Simulation summary

* HfZrO4 [Pc], Al on Zr's site next to N on O's site, polar orthorhombic phase, Hf and Zr in alternate (001) planes, charge +1, spin 1/2, on the O site with 1 Hf and 2 Zr at a mean 2.11 Å, about C1 symmetry, nucleus: Hf with 6 O at 2.03 to 2.20 Å and 1 N at 2.34 Å, 2.34 Å from the atom with the most spin: HSE06 (remark: the isotropic part lacks core polarization) ¹⁷⁷Hf principal hyperfine coupling constant (smallest in magnitude) -15.1 MHz, principal component of A(¹⁷⁷Hf) with the second-largest magnitude -15.2 MHz, largest-magnitude principal value of the ¹⁷⁷Hf hyperfine tensor -17.1 MHz
* monoclinic HfO$_{2}$, F interstitial paired with a Nb substitutional on Hf (F$_{\mathrm{i}}$–Nb$_{\mathrm{Hf}}$), charge +1, spin 1/2, about C1 symmetry, nucleus: Hf with 7 O at 2.05 to 2.26 Å, 3.01 Å from the atom with the most spin: HSE06 (remark: the isotropic part lacks core polarization) ¹⁷⁷Hf principal hyperfine coupling constant (smallest in magnitude) -6.19 MHz, principal component of A(¹⁷⁷Hf) with the second-largest magnitude -6.45 MHz, largest-magnitude principal value of the ¹⁷⁷Hf hyperfine tensor -7.16 MHz